Calculated properties

crystal, space group, case, method, remark, result
otherwise bare Si(001)-(2×1) with one C atom immediately beneath the site, -, "reaction SiH2Cl* → SiHCl* + H* (decomposition of an adsorbed fragment; the group's H moves to a surface Si atom that is three or more bonds from its site, and its Si atom bonds to a surface Si atom that is two bonds from its site) at the two atoms of one dimer (Si-SiH2Cl and Si-Cl), 2.36 nm² slab cell", RPBE//r2SCAN+rVV10, r2SCAN+rVV10 missed its lab check on barriers, activation barrier 0.99 eV
baddeleyite-type HfO2, -, "Ba replacing Hf (Ba_Hf), spin state with total moment 0 μB for defect charge 0 and 1 μB for defect charge -1", HISS, one charge is never the lowest (negative U), mass-weighted displacement ΔQ between the charge states (0/-1) 4.69 amu^½ Å; largest displacement of an atom between the charge states (0/-1) 0.47 Å
second intermediate in the aqueous cleavage of the Si-N bond of Si(NHSiH3)2F-NHSiH3 (a cluster model of silicon nitride) by HF2⁻ with NH4⁺, -, "3 further explicit waters, etchant at 1 mol/L, its parts already together, associative path; at this point: adduct", ωB97M-V/SMD//B3LYP-D4, -, Si-N Wiberg bond order (bond to the leaving group) 0.53; intrinsic atomic orbital charge on the central Si 1.83 e; intrinsic atomic orbital charge on the leaving N -0.96 e
isolated neutral H–P atom pair, -, "lowest state found, V(r)/(Z_1Z_2e²/4πε_0r)", scalar-relativistic r2SCAN, not checked against measurements, screening function (1.2 Å apart) -0.0140
In2O3 bulk, Ia-3, etch reaction 1/2 In2O3(s) + 3 iPrOH(g) → In(OiPr)3(g) + 1.5 H2O(g), rev-vdW-DF2//r2SCAN+rVV10, only r2SCAN+rVV10 has a lab check's verdict, overall reaction energy per atom removed 2.12 eV
Ru(10-15) with an adsorbed PhEt layer, -, "1.35 nm² cell, PhEt: ethylbenzene", rev-vdW-DF2, -, work function (3.0 per nm²) 3.31 eV; mean Bader charge per adsorbate (3.0 per nm²) -0.49 e
gas-phase reaction CH3C(CH3)NCCH → CH3C(CH2)NCCH + H, -, -, a collision-limit estimate on CCSD(T)//PBE0-D3(BJ) with Lindemann falloff, not checked against measurements, "log10 of an upper bound on the rate constant in s⁻¹ (300 °C, in 100 Pa of N2) -16.7"
solid Al(C9H11F6N2O)(Me)2 (C9H11F6N2O has SMILES CN(C)CCN=C(C=C([O-])C(F)(F)F)C(F)(F)F), -, "molecular crystal, SG P21/c, 4 f.u./primitive cell, hypothetical packing from the In analog, disordered structure modeled as ordered", rev-vdW-DF2, -, mean Al-O bond length 1.968 Å; mean Al-N bond length 2.134 Å; mean Al-C bond length 1.995 Å; shortest intermolecular F-H contact 2.33 Å; shortest intermolecular F-C contact 2.94 Å; shortest intermolecular H-H contact 2.22 Å
the gas-phase ion-pair formation e⁻ + SnMe3(CH2SiMe3) → SnMe3⁻ + CH2SiMe3⁺ (rearranged) + e⁻, -, -, B2GP-PLYP-D3(BJ)//ωB97X-D3(BJ), not checked against measurements, thermochemical threshold energy at 0 K 7.93 eV
Pca2₁ Hf0.5Zr0.5O2 with In on 3.12% and Ta on 3.12% of the cation sites, -, "no applied stress, one SQS realization with cell contents Hf15Zr15InTaO64", HSE06, not checked against measurements, lattice constant a 5.258 Å; lattice constant b 5.043 Å; lattice constant c 5.072 Å
NH3 adsorbed on bare TiN(100), -, "coverage 0.86 per nm², intact", RPBE, the same calculation in r2SCAN+rVV10 missed its lab check, adsorption energy (negative if bound) -0.41 eV
the reaction O3* → O2* + O* on Ir(111) precovered with 9.7 O per nm², -, 1.03 nm² cell, rev-vdW-DF2, "this method missed its lab check on clean surfaces' barriers; the layer rearranges into a higher form than its reference, and a lower one may exist; it may split as it lands; the search may have missed a lower arrangement of the layer; the barrier may be too low, as DFT didn't follow the whole path", activation barrier from the adsorbed reactant 0.02 eV